Formula, Case, Theory, Remark, Result
non-crystalline HfO₂ with 6.7 surface OH groups per square nanometer, "reaction O-H* + Si(nPr)Cl3 → O-Si(nPr)Cl2* + HCl (Si(nPr)Cl3 = trichloro(propyl)silane), 1.19 nm² cell, gas at 10 Pa", transition-state theory on HSE06-D3(BJ)//r²SCAN+rVV10, r2SCAN+rVV10 missed its lab check on sticking probabilities; a higher saddle may lie on the way; one patch of a glass that a learned potential made; other bonds change too; the saddle may be that of another motion, "lg(k_rev/s⁻¹), T = 250 °C 4.5; log10 of the reactive sticking probability at 250 °C -0.2"
clean Ru(0001), "reaction MoO2(acac)2 → C10H13MoO6* + H* (by C-H scission; MoO2(acac)2 = bis(acetylacetonato)dioxomolybdenum), 1.57 nm² cell, gas at 10 Pa", transition-state theory on optB88-vdW//r²SCAN+rVV10, r2SCAN+rVV10 missed its lab check on sticking probabilities; a structure isn't fully relaxed, "lg(k_rev/s⁻¹), T = 250 °C 4.9; log10 of the reactive sticking probability at 250 °C 0.0"
"W(110), with half a layer of O in threefold hollows (2×1)", "reaction Hf(NMe2)4 → C8H23HfN4* + H* (by C-H scission, on the surface's metal atoms; Hf(NMe2)4 = tetrakis(dimethylamido)hafnium) at a full inhibitor layer of butanethiol (bound by BuSH → C4H9S* + ½ H2; 5.3 per nm²), less one molecule per cell,, 1.70 nm² cell, gas at 10 Pa", transition-state theory on rev-vdW-DF2//r²SCAN+rVV10, "not checked against measurements; a product has no bond to the surface, and might desorb; the reference layer relaxed to a lower form; with estimated vibrations", "lg(k_rev/s⁻¹), T = 250 °C 2.8"
bare TiN(100) slab, "reaction MoO2(acac)2 → C10H13MoO6* + H* (by C-H scission, on the surface's metal atoms; MoO2(acac)2 = bis(acetylacetonato)dioxomolybdenum), 1.78 nm² cell, gas at 10 Pa", transition-state theory on optB88-vdW//r²SCAN+rVV10, r2SCAN+rVV10 missed its lab check on sticking probabilities; crowded by its periodic images; with estimated vibrations, "lg(k_rev/s⁻¹), T = 250 °C 4.5; log10 of the reactive sticking probability at 250 °C 0.0"
clean Co(0001), "reaction [C4H9O3P]H* + MoCl5 → [C4H9O3P]MoCl4* + HCl at a full inhibitor layer of butylphosphonic acid (bound by BuPO3H2 → PC4H10O3* + ½ H2; 5.4 per nm²), less one molecule per cell,, 1.47 nm² cell, gas at 10 Pa", transition-state theory on rev-vdW-DF2//r²SCAN+rVV10, "not checked against measurements; an upper limit; each molecule is taken to wait as the bound ion; from a constrained structure, not a true saddle; its electronic state is in doubt; the top may be a constrained point on the way into the layer; with estimated vibrations", "lg(k_rev/s⁻¹), T = 400 °C 6.3"
clean Cu(100), "reaction MoCl5 → MoCl4* + Cl* at a full inhibitor layer of (dimethylamino)trimethylsilane (bound by SiMe3(NMe2) → SiC5H14N* + ½ H2; 2.0 per nm²), 1.01 nm² cell, gas at 10 Pa", transition-state theory on optB88-vdW//r²SCAN+rVV10, not checked against measurements; an unconfirmed saddle; with estimated vibrations, "lg(k_rev/s⁻¹), T = 400 °C 8.2; log10 of the reactive sticking probability at 400 °C -1.0"
Mo(110) with a (2×1) overlayer of 0.5 ML O in threefold hollow sites, "reaction MoCl5 → MoCl4* + Cl* at a full inhibitor layer of butanethiol (bound by BuSH → C4H9S* + ½ H2; 5.0 per nm²), less one molecule per cell,, 1.82 nm² cell, gas at 10 Pa", transition-state theory on optB88-vdW//r²SCAN+rVV10, "not checked against measurements; a product has no bond to the surface, and might desorb; an unconfirmed saddle; each molecule is taken to wait as the bound ion; the reference layer relaxed to a lower form; with estimated vibrations", "lg(k_rev/s⁻¹), T = 400 °C 11.6"